First-principles data

## monoclinic B₃NPAs (space group Cm, #8), N_As⁰ center, periodic cell with 24 atoms
WC results
average DOS within approximately ±0.4 eV of the Fermi level: 0.082 states/eV per atom

## rhombohedral La₃Ir₂ (space group R3̄, #148), Sr_La center (10-fold site), 11.1% Sr substitution
MS0 results
average DOS within approximately ±0.4 eV of the Fermi level: 0.662 states/eV per atom

## cubic Ca₃AlO (space group Pm3̄m, #221)
WC results
average DOS within approximately ±0.4 eV of the Fermi level: 0.570 states/eV per atom

## rhombohedral FeGa (space group R3̄m, #166), Mg_Fe center (site 1 of 3), substitution level 1/13
r2SCAN meta-GGA results
average DOS within approximately ±0.4 eV of the Fermi level: 0.447 states/eV per atom
spin polarization near the Fermi level: -50.74 %
M_tot per cell: 27.36 Bohr magnetons
maximum site-projected spin moment: 2.592 Bohr magnetons